LAK on r²SCAN geometries gives a Ga atom (bonded to 5 O; 3.19 Å from the defect) at interstitial H (charge -1; as H on metal; nearest metals Zn at 1.6 Å, Ga at 1.8 Å, Ga at 2.9 Å, Zn at 3.1 Å and Zn at 3.2 Å) in amorphous Ga-Zn mixed oxide with a molar Ga-to-Zn ratio of 2:1 (remark: such values missed their lab check; a learned potential made the glass; usually not the lowest form at this charge) a ⁷¹Ga quadrupole coupling constant (C_Q) of -15.2 MHz.
HSE06 on r²SCAN geometries predicts that a Ga atom (bonded to 5 O; 2.91 Å from the defect) at interstitial H (charge +1; as a hydroxyl; nearest metals Ga at 2.5 Å, Ga at 2.5 Å, Ga at 2.7 Å, Ga at 2.9 Å and Ga at 3.1 Å) in amorphous Ga2O3 (remark: such values missed their lab check; a learned potential made the glass) has a ⁷¹Ga quadrupole coupling constant (C_Q) of -21.4 MHz.
r2SCAN gives a Ga atom (bonded to 4 O; 2.72 Å from the defect) at an O vacancy (charge +2; the missing O was bonded to 3 Ga; nearest metals Ga at 1.6 Å, Ga at 2.1 Å, Ga at 2.7 Å, Ga at 2.7 Å and In at 3.2 Å) in amorphous phase of InGaZnO₄ (3 K/ps quench) (remark: such values missed their lab check; a learned potential made the glass; includes a lasting rearrangement of the glass) a ⁷¹Ga quadrupole coupling constant (C_Q) of -10.4 MHz and a quadrupolar asymmetry of 0.65.
LAK on r²SCAN geometries predicts that a Ga atom (bonded to 4 O; 3.92 Å from the defect) at an O vacancy holding two H (charge 0; as two H on metals; the missing O was bonded to 2 In and 2 Ga; nearest metals Ga at 2.2 Å, Ga at 2.2 Å, In at 2.3 Å, In at 2.8 Å and In at 3.4 Å) in amorphous In-Ga mixed oxide with a molar In-to-Ga ratio of 1:1 (remark: such values missed their lab check; a learned potential made the glass) has a ⁷¹Ga quadrupole coupling constant (C_Q) of 23.4 MHz.
r2SCAN predicts that a Ga atom (bonded to 5 O; 3.27 Å from the defect) (the higher in coupling of 2 such) at an O vacancy (charge 0; the missing O was bonded to 3 Ga; nearest metals Ga at 1.5 Å, Ga at 1.5 Å, Ga at 2.4 Å, Ga at 2.9 Å and Ga at 3.3 Å) in amorphous Ga-Zn mixed oxide with a molar Ga-to-Zn ratio of 5:1 (remark: such values missed their lab check; a learned potential made the glass) has a ⁷¹Ga quadrupole coupling constant (C_Q) of 21.0 MHz and a quadrupolar asymmetry of 0.75.
LAK on r²SCAN geometries gives a Ga atom (bonded to 4 O; 2.54 Å from the defect) at interstitial H (charge +1; as a hydroxyl; nearest metals Ga at 2.5 Å, In at 2.6 Å, Ga at 2.7 Å, In at 2.9 Å and Ga at 2.9 Å) in a-In–Ga–Zn–O with cation ratio In:Ga:Zn = 2:3:1 (remark: such values missed their lab check; a learned potential made the glass) a ⁷¹Ga quadrupole coupling constant (C_Q) of 16.6 MHz.
r2SCAN gives a Ga atom (bonded to 4 O; 3.89 Å from the defect) at an O vacancy (charge 0; the missing O was bonded to 1 In and 2 Zn; nearest metals Zn at 1.6 Å, Zn at 1.6 Å, In at 2.1 Å, Zn at 2.8 Å and In at 3.0 Å) in a-In–Ga–Zn–O with cation ratio In:Ga:Zn = 1:1:2 (remark: such values missed their lab check; a learned potential made the glass) a ⁷¹Ga quadrupole coupling constant (C_Q) of -7.8 MHz and a quadrupolar asymmetry of 0.46.
HSE06 on r²SCAN geometries predicts that a Ga atom (bonded to 4 O; 2.88 Å from the defect) at an O vacancy (charge +2; the missing O was bonded to 2 Ga and 1 Zn; nearest metals Ga at 2.5 Å, Zn at 2.7 Å, Ga at 2.7 Å, Ga at 2.9 Å and Ga at 3.1 Å) in a-In–Ga–Zn–O with cation ratio In:Ga:Zn = 1:2:1 (remark: such values missed their lab check; a learned potential made the glass) has a ⁷¹Ga quadrupole coupling constant (C_Q) of -10.9 MHz.
HSE06 on r²SCAN geometries gives a Ga atom (bonded to 4 O at 1.84 to 1.87 Å) in amorphous In-Ga mixed oxide with a molar In-to-Ga ratio of 1:5 (defect-free, quenched sample 4) (remark: such values missed their lab check; a learned potential made the glass) a ⁷¹Ga quadrupole coupling constant (C_Q) of -21.5 MHz.
LAK on r²SCAN geometries predicts that a Ga atom (bonded to 4 O; 3.59 Å from the defect) at an O vacancy (charge 0; the missing O was bonded to 2 In and 2 Ga; nearest metals Ga at 1.6 Å, Ga at 1.7 Å, In at 2.6 Å, In at 2.8 Å and Ga at 3.4 Å) in amorphous In-Ga oxide (In:Ga = 2:1) (remark: such values missed their lab check; a learned potential made the glass; includes a lasting rearrangement of the glass) has a ⁷¹Ga quadrupole coupling constant (C_Q) of 22.8 MHz.
r2SCAN gives a Ga atom (bonded to 4 O; 3.36 Å from the defect) at an O vacancy holding two H (charge +2; as one H on metal and a hydroxyl; the missing O was bonded to 3 In and 1 Zn; nearest metals In at 2.1 Å, In at 2.3 Å, Zn at 2.3 Å, In at 2.6 Å and Ga at 3.3 Å) in a-In–Ga–Zn–O with cation ratio In:Ga:Zn = 4:1:1 (remark: such values missed their lab check; a learned potential made the glass; the sign means little, as η is near 1) a ⁷¹Ga quadrupole coupling constant (C_Q) of 17.4 MHz and a quadrupolar asymmetry of 0.91.
HSE06 on r²SCAN geometries predicts that a Ga atom (bonded to 6 O; to 4 O without the defect; 2.92 Å from the defect) at interstitial H (charge +1; as a hydroxyl; nearest metals Ga at 2.3 Å, Ga at 2.7 Å, In at 2.7 Å, Ga at 2.8 Å and Ga at 2.9 Å) in amorphous In-Ga mixed oxide with a molar In-to-Ga ratio of 1:2 (remark: such values missed their lab check; a learned potential made the glass; includes a lasting rearrangement of the glass) has a ⁷¹Ga quadrupole coupling constant (C_Q) of -11.9 MHz.
r2SCAN gives a Ga atom (bonded to 5 O; to 4 O without the defect; 3.30 Å from the defect) at interstitial H (charge +1; as a hydroxyl; nearest metals Zn at 2.3 Å, Zn at 2.4 Å, Zn at 2.5 Å, Zn at 2.6 Å and In at 2.8 Å) in amorphous In-Ga-Zn oxide (In:Ga:Zn = 1:3:6) (remark: such values missed their lab check; a learned potential made the glass; includes a lasting rearrangement of the glass) a ⁷¹Ga quadrupole coupling constant (C_Q) of -14.9 MHz and a quadrupolar asymmetry of 0.57.
LAK on r²SCAN geometries gives a Ga atom (with a share of the trapped electrons; neighbours O at 1.88, 1.95 and 1.95 Å; nearest metal In at 3.01 Å; 1.35 Å from the defect) at an O vacancy (charge 0; the missing O was bonded to 1 In and 2 Ga; nearest metals Ga at 1.3 Å, In at 1.9 Å, Ga at 2.0 Å, Zn at 3.3 Å and Ga at 3.4 Å) in a-In–Ga–Zn–O with cation ratio In:Ga:Zn = 1:4:1 (remark: such values missed their lab check; a learned potential made the glass; the sign means little, as η is near 1) a ⁷¹Ga quadrupole coupling constant (C_Q) of -18.6 MHz and a quadrupolar asymmetry of 0.90.
HSE06 on r²SCAN geometries gives a Ga atom (bonded to 4 O; 3.62 Å from the defect) at an O vacancy holding one H (charge -1; as H on metal; the missing O was bonded to 1 Ga and 3 Zn; nearest metals Ga at 1.7 Å, Zn at 1.9 Å, Zn at 2.1 Å, Zn at 2.3 Å and Ga at 3.5 Å) in amorphous Ga-Zn mixed oxide with a molar Ga-to-Zn ratio of 1:2 (remark: such values missed their lab check; a learned potential made the glass; metals trap two of the electrons, and in HSE06 such forms are almost never as stable as charge +1) a ⁷¹Ga quadrupole coupling constant (C_Q) of 14.5 MHz.
r2SCAN predicts that a Ga atom (bonded to 5 O; to 6 O without the defect; 2.10 Å from the defect) at an O vacancy (charge 0; the missing O was bonded to 3 In and 1 Ga; nearest metals In at 1.8 Å, In at 2.0 Å, Ga at 2.1 Å, In at 2.7 Å and Ga at 3.7 Å) in amorphous In-Ga oxide (In:Ga = 3:1) (remark: such values missed their lab check; a learned potential made the glass; it may ionize in a larger cell) has a ⁷¹Ga quadrupole coupling constant (C_Q) of 13.4 MHz and a quadrupolar asymmetry of 0.84.
LAK on r²SCAN geometries gives a Ga atom (bonded to 4 O; 3.18 Å from the defect) at an O vacancy holding one H (charge +1; as H on metal; the missing O was bonded to 1 Ga and 2 Zn; nearest metals Zn at 1.6 Å, Zn at 1.9 Å, Ga at 2.8 Å, Ga at 3.2 Å and Ga at 3.4 Å) in amorphous Ga-Zn mixed oxide with a molar Ga-to-Zn ratio of 1:1 (remark: such values missed their lab check; a learned potential made the glass; includes a lasting rearrangement of the glass) a ⁷¹Ga quadrupole coupling constant (C_Q) of 21.2 MHz.
r2SCAN predicts that a Ga atom (bonded to 4 O; 3.69 Å from the defect) at interstitial H (charge -1; as H on metal; nearest metals Ga at 1.6 Å, Zn at 1.8 Å, Ga at 3.1 Å, In at 3.2 Å and Ga at 3.3 Å) in amorphous In-Ga-Zn oxide (In:Ga:Zn = 1:3:2) (remark: such values missed their lab check; a learned potential made the glass; usually not the lowest form at this charge) has a ⁷¹Ga quadrupole coupling constant (C_Q) of 14.5 MHz and a quadrupolar asymmetry of 0.77.
r2SCAN predicts that a Ga atom (bonded to 5 O at 1.86 to 2.05 Å) in a-In–Ga–Zn–O with cation ratio In:Ga:Zn = 3:2:1 (defect-free, quenched sample 4) (remark: such values missed their lab check; a learned potential made the glass) has a ⁷¹Ga quadrupole coupling constant (C_Q) of -20.4 MHz and a quadrupolar asymmetry of 0.17.